Computed values

Crystal	Symmetry	System	Theory	Remark	Top optical phonon [cm-1]
Sc6SiGeC2	Fm-3m	+1.6% biaxial strain in the (001) plane, other dimensions held	HSE06 hybrid DFT	without LO-TO splitting	600
ZrSrSi2O7	C2, No. 5	+2% biaxial strain in the (001) plane, other dimensions held	r2SCAN meta-GGA	without LO-TO splitting	946
In2Al5P3Bi4	R3m	-	r2SCAN meta-GGA	without LO-TO splitting	420
Fe3Cd2Si	R-3m, No. 166	+2.4% biaxial strain in the (0001) plane	r2SCAN meta-GGA	without LO-TO splitting	408
B2 CoAl	Pm-3m	+1% biaxial strain in the (111) plane	DFT (PBEsol)	without LO-TO splitting	345
ZnW2S4	Fd-3m, No. 227	-	r2SCAN meta-GGA	without LO-TO splitting	442
La6Cu3Ni	Amm2	-	r2SCAN meta-GGA	without LO-TO splitting	120
InCuSn2	P4/mmm, No. 123	on the lattice of Ag2CuIn	HSE06 hybrid DFT	without LO-TO splitting	223
SnCd2O4	C2/m, No. 12	-	DFT (PBEsol)	without LO-TO splitting	625
Y4Se3SCl4	Fmm2, No. 42	+2.25% shear strain between [100] and [001]	r2SCAN+D3(BJ)	without LO-TO splitting	281
Au2Ti	I4/mmm, No. 139	-	r2SCAN meta-GGA	without LO-TO splitting	221
SiGe4C	P3m1	+2.25% uniaxial strain along [1-100]	HSE06 hybrid DFT	without LO-TO splitting	659